According to DFT-r2SCAN, Sr3Ga3Al2 (Cmcm, orthorhombic) has a DOS(E_F) of 0.30 per eV per atom.

As measured, Sn (grey, Fd-3m) has a formation enthalpy of -2.1 kJ/mol (298 K). According to DFT-r2SCAN, Sn (I4/m, tetragonal) has a heat of formation of 0.18 eV/atom.

According to DFT-r2SCAN, SbO2F (Cc, monoclinic) has a minimum antimony–oxygen bond distance d_min of 1.91 Å and a minimum antimony–fluorine bond distance d_min of 2.09 Å.

According to r2SCAN+rVV10, La2AgSb (P4/mmm, tetragonal) has a μ_La of 0.22 Bohr magnetons.

According to DFT-HSE06, Y3AlO6 (R-3) has a computed minimum direct energy gap of 6.37 eV and a computed E_g^SOC of 6.37 eV.

According to DFT-r2SCAN, Ca6PdO8 (Fm-3m, cubic) has a shear modulus G of 69.6 GPa, an elastic modulus (E) of 173 GPa, a Poisson coefficient of 0.25, a mass density of 3.76 g/cc, a B of 113 GPa and a universal anisotropy index (5G_V/G_R + K_V/K_R − 6) of 0.12.

At the r2SCAN+rVV10 level, C26H27NO4 (P1, triclinic) shows a minimum carbon–hydrogen bond distance d_min of 1.08 Å, a minimum carbon–oxygen bond distance d_min of 1.21 Å, a shortest C–C distance of 1.38 Å and a minimum carbon–nitrogen bond distance d_min of 1.44 Å.

According to DFT-r2SCAN, V2RhPt8 (C2/m, monoclinic) has a μ_V of 1.11 Bohr magnetons and a μ_Rh of -0.25 Bohr magnetons.

According to r2SCAN+SOC, TlHgCl3 (Pnma, orthorhombic) has an energy separation of the spin-split valence bands of 0.00 meV, a spin-splitting parameter α of the valence band of 0.00 eV Å, an energy separation of the spin-split conduction bands of 0.00 meV and a spin-splitting coefficient α for conduction electrons of 0.00 eV Å.

According to DFT-r2SCAN, La2Mg4IrPt (Amm2) has a number of electrons in occupied 5d states per Pt atom of 9.2 and an occupied Pt 5d band center relative to the Fermi level of -3.49 eV.

At the r2SCAN+rVV10 shifted to the HSE06 gap level, C10H8CdN2O2S2 (P21/c) shows a refractive index along the b axis at 589 nm of 1.88, a 589 nm refractive index along an indicatrix axis inclined at 49° to a of 2.11 and a n(589 nm) at 38° from c of 2.31.

At the DFT-r2SCAN level, Y2Pd3GaAl4 (P-4m2) shows a Re ε_r at 633 nm wavelength of -9.5 and an imaginary part of the dielectric constant at a wavelength of 633 nm of 11.

According to DFT-r2SCAN, La8Ir4Ag (C2/m) has a shear modulus G of 12.7 GPa, an elastic modulus (E) of 34.8 GPa, a Poisson coefficient of 0.37, a mass density of 8.15 g/cc, a B of 42.1 GPa and a universal anisotropy index (5G_V/G_R + K_V/K_R − 6) of 1.5.

At the DFT-r2SCAN level, La2Mn12GaGe11 (Cm) shows a number of electrons in occupied 4p states per Ge atom of 3.0 and an occupied Ge 4p band center relative to the Fermi level of -3.33 eV.

According to DFT-r2SCAN, ordered Rb0.5K0.5VO3 (C2/c, monoclinic) has a hole eff. mass (a direction) of 9.9 m0 and an effective mass of holes in the b direction of 16 m0.

According to r2SCAN+rVV10, ordered Sr0.5Ca0.5Te0.5Se0.5 (R3m, rhombohedral) has a VB1–VB2 splitting of 0.00 eV.

According to DFT-r2SCAN, Hf2AuGa2 (P4/mbm, tetragonal) has a N(E_F) including spin-orbit coupling of 0.25 per eV per atom.

According to DFT-r2SCAN, K2CaV2O7 (P-1, triclinic) has a CBM effective mass of 18.00 m0.

At the DFT-r2SCAN level, Ca2MnNi2 (C2/m, monoclinic) shows a shortest Ni–Ni distance of 2.40 Å, a minimum manganese–nickel bond distance d_min of 2.46 Å and a minimum calcium–nickel bond distance d_min of 2.97 Å.

According to DFT-r2SCAN, Zr3NiPdAuAl3 (P-6) has a shear modulus G of 57.9 GPa, an elastic modulus (E) of 153 GPa, a Poisson coefficient of 0.32, a mass density of 7.61 g/cc, a B of 146 GPa and a universal anisotropy index (5G_V/G_R + K_V/K_R − 6) of 1.5.

At the DFT-r2SCAN level, CaMgIn (Pnma, orthorhombic) shows a worst-axis ρ_0λ of 26.6 ×10⁻¹⁶ Ω m².

At the r2SCAN+U level, NaAc2WO6 (R-3, rhombohedral) shows a main component V_zz of the EFG tensor at Na of 0.84 ×10²¹ V/m², an EFG asymmetry parameter η at the Na site of 0.00, an absolute value of eQV_zz/h at the sodium nucleus of 2.10 MHz, a highest nuclear quadrupole resonance frequency of sodium of 1.05 MHz, a main component V_zz of the EFG tensor at Ac of 22.6 ×10²¹ V/m² and an EFG asymmetry parameter η at the Ac site of 0.00.

According to r2SCAN+rVV10 shifted to the HSE06 gap, Li4I3Br (Pmn21) has a direct-transition absorption onset at α = 1 × 10⁴ cm⁻¹ of 5.55 eV, a computed absorption edge offset above E_g of 0.02 eV, a direct-transition absorption onset at α = 10 × 10⁴ cm⁻¹ of 6.27 eV, a direct absorption coefficient at 589 nm of 0.00 per μm and a η_max of an ideal 0.5 μm thick solar cell (direct transitions only) of 0.0 %.

According to r2SCAN+rVV10, Y8Ge3CTe4 (R-3m, rhombohedral) has a Bader partial charge averaged over Y sites of 1.75 e, a Bader partial charge averaged over Ge sites of -2.06 e, a Bader partial charge averaged over C sites of -2.32 e and a Bader partial charge averaged over Te sites of -1.37 e.

According to DFT-r2SCAN, Ba(NH3)(BH4)2 (Pnma, orthorhombic) has a Bader partial charge averaged over Ba sites of 1.63 e, a Bader partial charge averaged over B sites of 1.77 e, a Bader partial charge averaged over N sites of -1.17 e and a Bader partial charge averaged over H sites of -0.36 e.

At the DFT-r2SCAN level, Zr4CNS2 (P-3m1, trigonal) shows a worst-axis ρ_0λ of 31.8 ×10⁻¹⁶ Ω m².

According to DFT-r2SCAN, ScZr2Ge2 (P4/mbm, tetragonal) has a computed band gap of 0.00 eV.

According to DFT-r2SCAN, Ta2WCr (Fm-3m, cubic) has an unscreened Drude plasma energy of 5.90 eV, a lowest plasmon energy of 22.86 eV, a solar absorptance at zero transmittance of 39 %, a visible light transmission (VLT) through a 10 nm film of 20 % and an average interband contribution to Im(ε) in the 800–2500 nm range of 34.

According to r2SCAN+rVV10, Cs3Ge2S4 (C2/c, monoclinic) has an occupied S 3p band center relative to the Fermi level of -2.68 eV.

According to DFT-r2SCAN, PdCrSe4 (Imma, orthorhombic) has a V/N of 21.8 Å3/atom.

According to DFT-r2SCAN, SrMo2O4(AsO4)2 (P2_1/c, monoclinic) has an elastic tensor component C44 of 29.2 GPa, an elastic tensor component C55 of 38.3 GPa, an elastic tensor component C66 of 26.2 GPa, an elastic tensor component C15 of -6.2 GPa, an elastic tensor component C25 of 0.5 GPa and an elastic tensor component C35 of -18.3 GPa.

According to DFT-r2SCAN, Cs2LiIrH6 (P-3m1, trigonal) has an electron DOS effective mass of 1.7 m0, a CB effective density of states at room temperature of 5.6e+19 cm^-3, an E_CB2 − E_CB1 of 0.95 eV, an effective mass of a hole (m*_h) of 18 m0, a m*_DOS,h of 22 m0 and a N_V (300 K) of 2.6e+21 cm^-3.